Computed values

According to an independent-particle absorption spectrum (r2SCAN+U+rVV10), orthorhombic CuGeO3 in Pmma has a photovoltaic efficiency limit for an absorber thickness of 30 nm of 1.8 %.